Computed values

rhombohedral KCu2BiCl6 (R-3, rhombohedral), neutral K monovacancy, supercell size: 40 atoms | HSE06 hybrid DFT | calculated maximum gap around the Fermi energy 3.171 eV | calculated highest occupied to lowest unoccupied eigenvalue gap 0.000 eV | total spin magnetic moment of the cell 1 Bohr magnetons | max. atomic spin moment ms 0.116 Bohr magnetons
trigonal GaAl7P8 (P3m1, trigonal), neutral P monovacancy (site 4 of 8), supercell size: 64 atoms | B1WC (remark: doubtful) | calculated maximum gap around the Fermi energy 0.735 eV | total spin magnetic moment of the cell 0.500 Bohr magnetons | max. atomic spin moment ms 0.043 Bohr magnetons
orthorhombic H2MoO3Cl2 (Pmn21, orthorhombic), Nb-for-Mo substitution, 1 in every 4 substituted | HSE06 hybrid DFT (remark: doubtful) | calculated maximum gap around the Fermi energy 1.621 eV
InWO4F (C2/m) | r2SCAN meta-GGA | calculated maximum gap around the Fermi energy 5.033 eV | calculated highest occupied to lowest unoccupied eigenvalue gap 5.033 eV